Simulation summary

Calculations on BiSb5Se6Te3 [P1, triclinic] with HSE06+D3(BJ) yield a calculated maximum gap around the Fermi energy of 0.799 eV and a calculated occupied-unoccupied gap of 0.799 eV.
With v2-sregTM, we obtain for a (100) film of Ta3V2C5 (about 9 Å thick ({211} on the underlying cubic axes), with Nb for the outermost Ta) a near-Fermi-level density of states (DOS, window half-width ≈ 0.2 eV) of 0.369 states/eV per atom.
Calculations on Se substituting for Ag in orthorhombic AgCNS (1 in 8) with DFT (PBEsol) yield a substitution energy E_sub of 1.70 eV.
With HSE06 hybrid DFT, we obtain for the (001) surface plane of MgY2 [Cmcm, orthorhombic] (8.1 Å film) a near-Fermi-level density of states (DOS, window half-width ≈ 0.2 eV) of 1.239 states/eV per atom.
Calculations on KNaTeBr6 [P312, trigonal] with r2SCAN meta-GGA yield a lattice constant a of 7.367 Å and a c-axis lattice parameter of 7.005 Å.
Calculations on Fe substituting for Ni in TiRh2Ni [P4/mmm, tetragonal] (1 in 8) with HSE06 hybrid DFT yield a near-Fermi-level density of states (DOS, window half-width ≈ 0.4 eV) of 0.373 states/eV per atom, a spin polarization near the Fermi level of -30.67 % and a largest local magnetic moment (spin contribution) of 3.675 μ_B.
With r2SCAN meta-GGA, we obtain for a neutral Hg antisite on the Li site in LiHg2AlSe4 [I-4, tetragonal] (40-atom cell) an average displacement of first-nearest-neighbor atoms away from the defect site of 0.142 Å and a largest displacement magnitude among host-lattice atoms of 0.156 Å.
Calculations on SrMgAg5 [I-4m2, tetragonal] with MACE-MPA-0 (machine-learned potential) yield a single-crystal elastic constant C44 of 16.25 GPa, a Poisson's ratio (Hill) of 0.317, a longitudinal sound velocity v_l (polycrystalline) of 3.367 km/s, an aggregate shear-wave velocity V_S of 1.744 km/s and an elastic Debye temperature θ_D of 209.0 K.
With HSE12s, we obtain for the (110) surface plane of Y4HfN5 [I4/m, tetragonal] (16.0 Å film) a calculated electronic band gap of 0.00 eV.
With DFT (PBEsol), we obtain for a neutral Se vacancy (site 1 of 2) in Ba3SSe2 [C2/c] (36-atom cell) (remark: doubtful: the moment doesn't fit the electron count, so bands are partly filled on this k-mesh) a total spin magnetic moment of the cell of 1.179 μ_B and a largest local magnetic moment (spin contribution) of 0.031 μ_B.
Calculations on neutral interstitial C in ZrPtIn5 [P4/mmm, tetragonal] (28-atom cell) with TM yield a near-Fermi-level density of states (DOS, window half-width ≈ 0.4 eV) of 0.415 states/eV per atom.
Calculations on the (100) surface of MgNiP [P4/nmm] (9.4 Å film) with HSE06 hybrid DFT yield a near-Fermi-level density of states (DOS, window half-width ≈ 0.2 eV) of 0.380 states/eV per atom.
Calculations on the (100) surface of Pb2HfRuO6 [I4/m] (8.5 Å film) with DFT (PBEsol) yield a magnetic moment of 0.20 μB/atom.
With optB86b-vdW, we obtain for IrPt2Ni3Al6 [P4mm, tetragonal] (remark: doubtful: a reported test of magnetic order or of stability may not show what is said of it) a near-Fermi-level density of states (DOS, window half-width ≈ 0.4 eV) of 0.389 states/eV per atom.
With r2SCAN meta-GGA, we obtain for N substituting for O in TiVO3 [R-3, rhombohedral] (1 in 24) (remark: doubtful: the moment doesn't fit the electron count, so bands are partly filled on this k-mesh) a total spin magnetic moment of the cell of 0.556 μ_B and a largest local magnetic moment (spin contribution) of 1.989 μ_B.
Calculations on YRh2Pt [C2/m] with rev-vdW-DF2 yield a near-Fermi-level density of states (DOS, window half-width ≈ 0.4 eV) of 0.701 states/eV per atom.
Calculations on the (101) surface plane of Ti5Se4 [I4/m, tetragonal] (12.9 Å film) with r2SCAN meta-GGA yield a near-Fermi-level density of states (DOS, window half-width ≈ 0.2 eV) of 0.853 states/eV per atom.
Calculations on Cd substituting for Al in BaBi2Al2O7 [R32, rhombohedral] (25% Cd) with vdW-DF2 yield a total spin magnetic moment of the cell of 1 μ_B and a largest local magnetic moment (spin contribution) of 0.342 μ_B.
Calculations on the (101) surface plane of Hf2TiSi2 [P4/mbm, tetragonal] (11.3 Å film) with HSEsol yield a work function of 3.81 eV.
With r2SCAN meta-GGA, we obtain for Al substituting for Co in Fe6CoPt [Pmmm] (1 in 4) a near-Fermi-level density of states (DOS, window half-width ≈ 0.4 eV) of 0.526 states/eV per atom, a spin polarization near the Fermi level of -47.19 % and a largest local magnetic moment (spin contribution) of 3.109 μ_B.
With r2SCAN meta-GGA, we obtain for Sc substituting for Co in MnCo2Al [Fm-3m] (1 in 16) a near-Fermi-level density of states (DOS, window half-width ≈ 0.4 eV) of 0.714 states/eV per atom, a spin polarization near the Fermi level of 7.03 %, a total spin magnetic moment of the cell of 34.59 μ_B and a largest local magnetic moment (spin contribution) of 3.089 μ_B.
Calculations on the (010) surface of BiIn2GaS6 [P21/m] (3.8 Å film) with HISS+SOC yield an ionisation energy of 7.47 eV.
With DFT (PBEsol), we obtain for P substituting for Si in alpha-cristobalite SiO2 (1 in 16) a calculated maximum gap around the Fermi energy of 5.351 eV and a calculated occupied-unoccupied gap of 0.000 eV. As measured, undoped SiO2 (phase not stated) has a band gap of 9.0 eV (indirect).
With DFT-LDA, we obtain for In4N2PAs [P3m1, trigonal] a near-Fermi-level density of states (DOS, window half-width ≈ 0.4 eV) of 0.108 states/eV per atom.